Simulation summary

Sr2V0.125Sn0.875O4 (I4/mmm, No. 139), chemically disordered alloy by r²SCAN+U => mean absolute spin magnetic moment within V atomic spheres 0.80 μB
scheelite-type potassium perrhenate, (101) surface, outermost layer O, subsurface O, Re and O by r2SCAN => specific surface energy 0.3 J/m^2
rhombohedral Ru3HfBa4O12 (R-3m, No. 166), (10-11) surface, outermost layer Ba, subsurface O, from the bulk band edges by HSE06 => EA 2.6 eV
orthorhombic strontium indium sulfide (Fddd, No. 70), fluorine substituting for sulfur (FS), Wyckoff site 32h, x = 0.0, y = 0.09, z = 0.5, growth conditions giving the lowest defect formation energy by r²SCAN+rVV10 with HSE06 band edges => defect formation energy at the valence band maximum (q = +1) -0.36 eV, defect formation energy at the valence band maximum (q = -1) 4.46 eV
monoclinic As2SeS2 (P21/c, No. 14), (110) surface, outermost layer a half-occupied layer of S, subsurface As, a half-occupied layer of S, As, S, As, a half-occupied layer of S and Se by r²SCAN+rVV10 => specific surface energy 0.3 J/m^2
HfO2 (Pca21), Ti on Hf's site by r2SCAN => (1+/0) CTL above the VBM -0.10 eV, (0/1-) CTL above the VBM 3.30 eV, (1-/2-) CTL above the VBM 4.36 eV
Pd0.5Mg0.5F2 (P42/mnm, No. 136), chemically disordered alloy by r2SCAN => V/N 12 A^3/atom
luzonite-type Ga3InP4 (P-43m, No. 215), gallium vacancy defect (VGa) by HSE06 (remark: further charges may be stable) => (3+/1+) CTL above the VBM 0.28 eV, (3+/1+) CTL below the CBM 1.77 eV, (1+/3-) CTL above the VBM 1.13 eV, (1+/3-) CTL below the CBM 0.92 eV
monoclinic GaBeCuSe3 (Cm, No. 8), beryllium vacancy defect (VBe), in the growth limit that most favours this defect by r²SCAN with HSE06 band edges (remark: further charges may be stable) => defect formation enthalpy with the Fermi energy at midgap -0.39 eV
monoclinic ZnCu2SiTeS3 (Cm, No. 8), aluminum substituting for zinc (AlZn), in the growth limit that most favours this defect by r²SCAN with HSE06 band edges (remark: further charges may be stable) => defect formation energy at the valence band maximum (q = +1) 0.14 eV, defect formation energy at the valence band maximum (q = 0) 1.67 eV, defect formation energy at the valence band maximum (q = -1) 3.05 eV
trigonal ScAgP2S6 (P-31c, No. 163), bromine substituting for sulfur (BrS), in the growth limit that most favours this defect by r²SCAN+rVV10 with HSE06 band edges (remark: further charges may be stable) => defect formation energy at the valence band maximum (q = +1) 0.05 eV, defect formation energy at the valence band maximum (q = 0) 1.62 eV, defect formation energy at the valence band maximum (q = -1) 3.18 eV
rhombohedral AuYS2 (R-3m, No. 166), phosphorus substituting for sulfur (PS), in the growth limit that most favours this defect by r²SCAN+rVV10 with HSE06 band edges => defect formation energy at the valence band maximum (q = +1) 2.96 eV, defect formation energy at the valence band maximum (q = 0) 3.38 eV, defect formation energy at the valence band maximum (q = -1) 4.34 eV
orthorhombic In11Sr3 (Immm, No. 71), (011) surface, outermost layer a half-occupied layer of In, subsurface In and Sr by r2SCAN => work function φ 3.8 eV
orthorhombic Mg4Se3S (Pmn21, No. 31), (110) surface, outermost layer MgSe, subsurface MgSe and MgSe by r²SCAN+rVV10 => tensile surface stress τ averaged over in-plane directions 0.2 N/m
Ca2Cu3Si (Cm), (001) surface, ending in Ca over Cu and Si by r2SCAN => work function φ 2.5 eV
orthorhombic SnSrS3 (Pnma, No. 62) by r²SCAN with HSE06 band edges => Fermi-level limit for hole doping measured upward from the top of the valence band 0.31 eV, n-type pinning energy below the conduction band minimum -0.22 eV
trigonal PbAs2O6 (P-31m, No. 162), lead vacancy defect (VPb), in the growth limit that most favours this defect by r²SCAN with HSE06 band edges => defect formation energy at the valence band maximum (q = -2) 4.40 eV
monoclinic Sr5SeS4 (C2/m, No. 12), selenium vacancy defect (VSe) by r²SCAN+rVV10 with HSE06 band edges (remark: further charges may be stable) => (2+/1+) CTL above the VBM 1.48 eV, (2+/1+) CTL below the CBM 1.81 eV, (1+/0) CTL above the VBM 2.79 eV, (1+/0) CTL below the CBM 0.51 eV
monoclinic PZT 75/25 (Pm, No. 6), (010) surface, outermost layer a half-occupied layer of O, subsurface PbZrO, from the bulk band edges by r2SCAN => ionization energy 6.4 eV
monoclinic Ta2Sm2O7Cl2 (C2/m, No. 12), (001) surface, outermost layer O, subsurface SmO2, from the bulk band edges by r2SCAN (remark: 4f levels left out) => ionization energy 7.0 eV
cubic indium oxide, pair made of an indium vacancy defect and gallium substituting for indium (VIn–GaIn) by r2SCAN (remark: Ga_In–v_In(+2) can rearrange into a lower defect; the host may rearrange around Ga_In–v_In(+2); v_In(+2) can rearrange into a lower defect; the host may rearrange around v_In(+2)) => Eb for Ga_In^{×} + Vac_In^{••} → (Ga_In-Vac_In)^{••} (energy released on pairing) 0.08 eV
theta-alumina, thulium substituting for aluminum (TmAl), 4i site, fractional coordinates 0.34, 0, 0.18, growth regime where this defect forms most readily by r²SCAN with HSE06 band edges => defect formation enthalpy with the Fermi energy at midgap 1.84 eV
zinc blende gallium antimonide, interstitial carbon diffusion, q = 0 by r2SCAN => three-dimensional migration energy 0.38 eV
NiFe5O8 (R-3m), (10-11) surface, ending in half a plane of Fe over Fe and 4 O by r2SCAN => out-of-plane displacement of outer iron atoms (positive away from the slab centre) -0.27 Å